First-principles data

Within LDA, ordered Zr<sub>0.5</sub>Ti<sub>0.5</sub>Se<sub>1.5</sub>Te<sub>0.5</sub> [Cm] (at 1.5 GPa) is found to have a DOS within ~0.2 eV of E<sub>F</sub> of 0.241 states/eV per atom.
Within GGA-PBEsol, LaCoGe<sub>3</sub> [I4mm] (+1% biaxial strain in the (001) plane) is found to have a DOS within ~0.2 eV of E<sub>F</sub> of 0.393 states/eV per atom, an energy difference ΔE with respect to the unstrained lattice of 2.256 meV/atom and a direction-averaged in-plane stress σ<sub>ip</sub> (positive for tension) of 2.006 GPa.
Within vdW-DF-cx, Lu<sub>3</sub>PBi<sub>2</sub> [P-3m1] (-0.75% biaxial strain in the (0001) plane) is found to have a DOS within ~0.2 eV of E<sub>F</sub> of 0.229 states/eV per atom.
Within r²SCAN, TaMo<sub>3</sub> [Immm] (-1% uniaxial strain along [001]) is found to have a DOS within ~0.2 eV of E<sub>F</sub> of 0.434 states/eV per atom, a ⟨v<sub>F</sub>⟩ of 7.764 10⁵ m/s, an energy difference ΔE with respect to the unstrained lattice of 1.487 meV/atom and a σ<sub>uniaxial</sub> (tensile > 0) of -2.871 GPa.
Measurements on HfN (NaCl type, Fm-3m) find a Young's modulus of 464 GPa. Measurements on HfN (cubic, Fm-3m) find a shear modulus of 202 GPa and a Poisson's ratio of 0.25. Within r²SCAN, hafnium nitride [F-43m] is found to have a DOS within ~0.2 eV of E<sub>F</sub> of 0.298 states/eV per atom, a G<sub>H</sub> of 92.68 GPa, a polycrystalline Young's modulus (Hill) of 241.4 GPa, a total-energy difference E − E_P63/mmc of 230.5 meV/atom, a Voigt-Reuss-Hill Poisson ratio ν<sub>VRH</sub> of 0.302 and a longitudinal wave velocity of the polycrystalline aggregate of 5.475 km s⁻¹.
Within HSE, TiCoSi [P-62m] is found to have a DOS within ~0.2 eV of E<sub>F</sub> of 0.319 states/eV per atom.
cerium fluorosulfide [P4/nmm] was studied in vdW-DF2, where its DOS within ~0.2 eV of E<sub>F</sub> equals 1.796 states/eV per atom, its spin polarisation in the vicinity of the Fermi level equals 99.96 % and its largest atomic spin magnetic moment equals 0.980 Bohr magnetons.
Within optB88-vdW, Ag<sub>3</sub>Sn [Imm2] is found to have a DOS within ~0.2 eV of E<sub>F</sub> of 0.296 states/eV per atom, a ⟨v<sub>F</sub>⟩ of 10.14 10⁵ m/s and a total-energy difference E − E_Pmmn of 44.05 meV/atom.
Within r²SCAN, LuAg<sub>2</sub> [P6/mmm] (on the lattice of LuIn2) is found to have a DOS within ~0.2 eV of E<sub>F</sub> of 0.680 states/eV per atom and a ⟨v<sub>F</sub>⟩ of 5.928 10⁵ m/s.
Nd<sub>2</sub>BiO<sub>2</sub> [I4/mmm] was studied in r²SCAN (remark: doubtful: the cell isn't fully relaxed), where its DOS within ~0.2 eV of E<sub>F</sub> equals 1.544 states/eV per atom, its spin polarisation in the vicinity of the Fermi level equals 91.51 % and its largest atomic spin magnetic moment equals 2.802 Bohr magnetons.
Zr2Ti2C3 [C2/m] was studied in r²SCAN, where its DOS within ~0.2 eV of E<sub>F</sub> equals 0.387 states/eV per atom.
bcc vanadium was studied in HISS, where its DOS within ~0.2 eV of E<sub>F</sub> equals 1.259 states/eV per atom and its ⟨v<sub>F</sub>⟩ equals 5.384 10⁵ m/s.
Within LDA, CrZrNbN<sub>3</sub> [I4mm] is found to have a DOS within ~0.2 eV of E<sub>F</sub> of 0.439 states/eV per atom, a spin polarisation in the vicinity of the Fermi level of -0.76 %, a largest atomic spin magnetic moment of 1.925 Bohr magnetons, a MCA energy (positive for easy-axis anisotropy) of 0.000 meV/atom, a magneto-crystalline anisotropy energy (MAE) per volume (positive values favour an easy axis) of 0.004 MJ/m³ and an orbital magnetic moment of the most magnetic element of -0.027 Bohr magnetons.
Mg<sub>4</sub>Pd<sub>3</sub>In [P4/mmm] (+2.4% uniaxial strain along [001]) was studied in HLE17, where its DOS within ~0.2 eV of E<sub>F</sub> equals 0.304 states/eV per atom.
MgTaCo<sub>4</sub>Ga<sub>2</sub> [P4/mmm] was studied in revTPSS, where its DOS within ~0.2 eV of E<sub>F</sub> equals 0.525 states/eV per atom, its spin polarisation in the vicinity of the Fermi level equals 66.95 % and its largest atomic spin magnetic moment equals 0.390 Bohr magnetons.
MgAu<sub>2</sub>Al [Fm-3m] was studied in GGA-PBEsol, where its DOS within ~0.2 eV of E<sub>F</sub> equals 0.258 states/eV per atom, its G<sub>H</sub> equals 30.51 GPa, its polycrystalline Young's modulus (Hill) equals 84.15 GPa, its elastic constant C<sub>11</sub> equals 133.7 GPa, its elastic constant C<sub>12</sub> equals 106.8 GPa and its elastic constant C<sub>44</sub> equals 52.34 GPa.
Within r2SCAN+rVV10, MnCr<sub>2</sub>Co<sub>3</sub> [C2/m] is found to have a DOS within ~0.2 eV of E<sub>F</sub> of 0.890 states/eV per atom.
FePd<sub>6</sub>Sb [P4/mmm] was studied in GGA-PBEsol, where its DOS within ~0.2 eV of E<sub>F</sub> equals 0.702 states/eV per atom, its spin polarisation in the vicinity of the Fermi level equals -44.82 % and its largest atomic spin magnetic moment equals 3.345 Bohr magnetons.
NiSiP2 [P-4m2] (-0.5% biaxial strain in the (001) plane) was studied in HSE, where its DOS within ~0.2 eV of E<sub>F</sub> equals 0.225 states/eV per atom and its ⟨v<sub>F</sub>⟩ equals 7.802 10⁵ m/s.
Pt<sub>3</sub>Pd<sub>2</sub>Cu [P-3m1] (at 9 GPa) was studied in revTPSS, where its DOS within ~0.2 eV of E<sub>F</sub> equals 1.412 states/eV per atom.
Ti3Rh2Cu2Al [Pmm2] (+2.4% biaxial strain in the (001) plane, other dimensions held) was studied in LDA, where its DOS within ~0.2 eV of E<sub>F</sub> equals 0.955 states/eV per atom.
Sc<sub>2</sub>Fe<sub>3</sub>Ir [R-3m] (spins parallel) was studied in v2-sregTM, where its DOS within ~0.2 eV of E<sub>F</sub> equals 0.764 states/eV per atom, its spin polarisation in the vicinity of the Fermi level equals 10.10 % and its largest atomic spin magnetic moment equals 2.051 Bohr magnetons.
Within GGA-PBEsol, an ultrathin sheet of HfTaS₂Se₂ (+2.4% equibiaxial in-plane strain) is found to have a DOS within ~0.2 eV of E<sub>F</sub> of 0.366 states/eV per atom, an energy difference ΔE with respect to the unstrained lattice of 12.19 meV/atom and a mean in-plane 2D stress (positive = tensile) of 2.248 N/m.
Co<sub>2</sub>Ni<sub>2</sub>CuAl<sub>5</sub> [P2/m] was studied in r²SCAN, where its DOS within ~0.2 eV of E<sub>F</sub> equals 0.448 states/eV per atom.